amorphous SiO2 with 4.1 OH per nm², band of the symmetric N-C stretch of CH3 bonded to N (one mode per cell) at the reacting site before the step O-H* + O-SiMe2(NMe2)* → (O)2SiMe2* + HNMe2 (earlier: SiMe2(NMe2)2 binds at O-H and loses NMe2 as HNMe2), 1.5 nm² cell by r2SCAN+rVV10 (remark: one small patch, and a learned potential made the glass) -> mean length of the stretching bonds 1.469 Å, Cartesian force constant between the bond's two atoms (along the bond) 18.8 eV/Å², share of the named motion in the band 55 %